Calculated properties

surface reaction IrCl3(ads) + Si(ads) → IrCl2(ads) + SiCl(ads) on Ir(111) by r²SCAN+rVV10//rev-vdW-DF2 (remark: the same calculation in rev-vdW-DF2 missed its lab check; the barrier may be too low, as DFT didn't follow the whole path; a lower minimum lies just before the saddle) → barrier height from the separately adsorbed reactants 0.03 eV
the reaction Ru(C2H5)Cp(CO)2* + O* → Ru(cyclo[CCHCHCHCH])(C2H5)(CO)2* + OH* on Ru(0001) by rev-vdW-DF2 (remark: this method missed its lab check) → barrier height from the separately adsorbed reactants 1.16 eV
surface reaction MoO2I2(ads) + B(ads) → MoO2I(ads) + BI(ads) on Mo(110) by optB88-vdW//rev-vdW-DF2 (remark: the same calculation in rev-vdW-DF2 missed its lab check) → barrier height from the separately adsorbed reactants 1.05 eV
surface reaction NH3(ads) + O(ads) → NH2(ads) + OH(ads) on Rh(111) by RPBE//rev-vdW-DF2 (remark: a lower minimum lies just before the saddle) → barrier height from the separately adsorbed reactants 1.06 eV
*TiF4 + *AlI2 → *AlFI2 + *TiF3 on Al-terminated Al3Ti(110) by RPBE//rev-vdW-DF2 → barrier height from the separately adsorbed reactants 0.68 eV
surface reaction CH2NCH2(ads) + O(ads) → CH2NCH(ads) + OH(ads) on Cu(111) by RPBE//rev-vdW-DF2 → barrier height from the separately adsorbed reactants 1.04 eV
surface reaction CCCH2CH(O)O(ads) + O(ads) → CCCHCH(O)O(ads) + OH(ads) on W(110) by rev-vdW-DF2 (remark: this method missed its lab check) → barrier height from the separately adsorbed reactants 2.11 eV
the reaction Al(CH3)3I* + ScI2* → Al(CH3)2I* + Sc(CH3)I2* on Al/Sc-terminated Al3Sc(111) by RPBE//rev-vdW-DF2 (remark: an adsorbate has partly split; the saddle is only one stage's, and another may be higher; DFT didn't follow the whole path) → barrier height from the separately adsorbed reactants 0.45 eV
reaction Mo(OH)* + H* → Mo* + H2O* on Mo/Si-terminated tetragonal MoSi2(110) by RPBE//rev-vdW-DF2 (remark: the saddle is only one stage's, and another may be higher; DFT didn't follow the whole path) → barrier height from the separately adsorbed reactants 1.57 eV